crystal & system & method & local magnetic moment on the solute atom [Bohr magnetons] & defect-induced change in total magnetic moment [Bohr magnetons] \\
\hline
hcp Co & W-vacancy complex, in the most stable geometry along its diffusion pathway & PBEsol & -0.5 & -7.2 \\